Calculated properties

crystal & space group & theory & E_f [eV atom⁻¹] \\
\hline
orthorhombic niobium dioxychloride & Pnma, No. 62 & PBE+D3 & -2.26 \\
SrGaN & P4/nmm & rev-vdW-DF2 & -0.72 \\